| formula | theory | shortest Si–Sc bond length between adsorbate and surface [Å] | shortest H–Sc bond length between adsorbate and surface [Å] | length of the longest Si-H bond within the adsorbed species [Å] |
|---|---|---|---|---|
| SiH₄ on a ScSi(010) surface terminated by both Sc and Si atoms (indexed with c < a < b) | rev-vdW-DF2 | 2.77 | 1.98 | 1.71 |